| Compound | Symmetry | System | Functional | Remark | Result |
|---|---|---|---|---|---|
| Sr2Lu2Cu2Se3S3 | Cm | - | HSE03+SOC | - | calculated band gap 1.82 eV |
| HfZrPt₂Se₄Te₄ | No. 8 | - | r2SCAN+D3(BJ) | - | calculated band gap 0.00 eV |
| CoCu₅ | No. 65 | - | LDA | - | electronic DOS in a window of about ±0.2 eV centered on the Fermi energy 0.884 states/eV per atom; spin polarisation of the electronic states near the Fermi level -62.37 %; max. atomic spin moment m_s 1.135 Bohr magnetons |
| SrBi₂O₄ | No. 12 | -2% axial strain in the [001] direction | r2SCAN+rVV10 | - | calculated smallest direct gap 3.182 eV |
| Rb2SeSO5 | P1 | - | HSE | without LO-TO splitting | top zone-centre optical mode 1142 1/cm |
| VTaGe₄ | No. 12 | 20 GPa | HSE | - | calculated band gap 0.00 eV |
| zirconium disulfide (ZrS₂) | No. 166 | -1% (0001) biaxial strain | rVV10 | - | calculated smallest direct gap 1.482 eV |
| Ta₂W | No. 12 | - | GGA-PBEsol | - | electronic DOS in a window of about ±0.2 eV centered on the Fermi energy 0.913 states/eV per atom |
| In₃AsSeS | No. 5 | - | r2SCAN-L | - | cell volume per atom 23.6 Å³/atom |
| Ag5InGe | P4/mmm | - | GGA-PBEsol | - | calculated band gap 0.00 eV |
| SrLa₂Se₄ | No. 227 | - | GGA-PBEsol | without LO-TO splitting | top zone-centre optical mode 185 1/cm |
| HfRhPtAu | Pmmm | - | PET-OMAD-S (machine-learned potential) | without LO-TO splitting | top zone-centre optical mode 187 1/cm |
| SnSi3 | Cm | - | GGA-PBEsol | - | Γ-point frequency of the computational cell's topmost phonon branch 464.2 1/cm |
| Pd9AgAu2 | P-3m1 | - | EAM (force field) | - | bulk modulus B 179 GPa |
| MgTlAsCl₆ | No. 149 | - | rVV10+SOC | - | Θ_D (elastic) 168.8 K |
| cubic lithium antimonide | - | +1.2% shear deformation between [110] and [001] | AM05 | - | lowest optical-branch frequency at the BZ center (negative for an imaginary mode) 185.1 1/cm |
| Al₇P₂As₃Sb₂ | No. 160 | +3% equibiaxial strain in (101̄0), other strain components zero | r²SCAN | without LO-TO splitting | top zone-centre optical mode 419 1/cm |
| MgHgZn3S5 | R3m | - | PET-OMat-S+D3(BJ) (machine-learned potential) | - | Voigt–Reuss–Hill shear modulus 24.81 GPa; VRH Young's modulus 66.30 GPa; elastic constant C11 99.15 GPa; elastic constant C12 51.72 GPa; elastic constant C13 45.79 GPa; elastic constant C33 123.2 GPa |
| HfMo₂C₃ | No. 164 | - | r²SCAN | - | ρ_0 × λ (∥ c) 11.62 10⁻¹⁶ Ω m² |
| AcAg2BS4 | I222 | -3.6% uniaxial strain along [100] | r²SCAN | - | lowest optical-branch frequency at the BZ center (negative for an imaginary mode) 28.53 1/cm |
| Y₃SiC | No. 221 | - | r²SCAN | - | cell volume per atom 22.1 Å³/atom |
| Ta₃AuZn₂ | No. 123 | using the Ta₃CuZn₂ cell parameters | rVV10 | - | electronic DOS in a window of about ±0.2 eV centered on the Fermi energy 0.482 states/eV per atom |
| BeCdSi₂Bi₄ | No. 82 | - | SG4 | - | electronic DOS in a window of about ±0.2 eV centered on the Fermi energy 0.056 states/eV per atom |
| CsNaH₄N₂ | No. 6 | - | AFQMC | - | energy of cohesion 2.980 eV per atom |